First-principles data

| compound | space group | method | mean refractive index change per unit pressure [10⁻³ per GPa] | maximum stress-optic coefficient [per TPa] | maximum acousto-optical figure of merit n⁶p²/(ρv³) for longitudinal sound waves [10⁻¹⁵ s³/kg] | max. Brillouin FOM (n⁷p²/ρv) [10⁻⁹ m² s/kg] |
|---|---|---|---|---|---|---|
| Mg2P2Se6 | R-3 | r²SCAN+rVV10 | 70.81 | 65.87 | 502.1 | 2575.6 |